First-principles data

According to DFT-HSE06, MgTaPtAu [P4mm] (remark: doubtful: it includes the strain energy of another functional's geometry) has a formation energy of -0.54 eV per atom.

At the WC level, monoclinic In2SnGeSe4 [P2/m, No. 10] (remark: doubtful: it includes the strain energy of another functional's geometry) shows a formation energy of -0.41 eV per atom.

According to LAK, HfB12 [Fm-3m] has a formation energy of -0.19 eV per atom.

According to DFT-HSE06, cubic Mn8N [Fm-3m, No. 225] (remark: doubtful: it includes the strain energy of another functional's geometry) has a formation energy of 0.77 eV per atom.

At the rMS-RPBEl level, triclinic PtTa2Te6 [P-1, No. 2] (remark: doubtful: it includes the strain energy of another functional's geometry) shows a formation energy of -0.36 eV per atom.

At the optB88-vdW level, trigonal Hf4Si2CN [P-3m1, No. 164] shows a formation energy of -1.07 eV per atom.

At the r²SCAN+SOC level, orthorhombic BaSrAu3Al4As [Pmm2, No. 25] shows a formation energy of -0.69 eV per atom.

According to DFT-r2SCAN, Al2SbAsS6Se2 [P1] has a formation energy of -0.52 eV per atom.

At the rev-vdW-DF2 level, rhombohedral Sb8S9 [R-3m, No. 166] shows a formation energy of -0.30 eV per atom.

According to DFT-r2SCAN, tetragonal TaTiWMo5 [I4mm, No. 107] has a formation energy of -0.13 eV per atom.

According to PET-OMAD-S+D3(BJ) (machine-learned potential), monoclinic C6H21GaN3P [Cc, No. 9] has a formation energy of -0.15 eV per atom.

According to DFT-PBEsol, CaMgYTaO6 [F-43m] has a formation energy of -2.97 eV per atom.

According to DFT-r2SCAN, orthorhombic GaInPAs [Pmm2, No. 25] has a formation energy of -0.40 eV per atom.

At the PET-OMat-S (machine-learned potential) level, Al3Ga4N4P3 [Imm2] (remark: doubtful: it includes the strain energy of another functional's geometry) shows a formation energy of -0.45 eV per atom.

At the DFT-r2SCAN level, tetragonal Zn4P2BrCl [I-4, No. 82] shows a formation energy of -0.64 eV per atom.

According to DFT-PBEsol, monoclinic B3AlN2As2 [Pm, No. 6] has a formation energy of -0.28 eV per atom.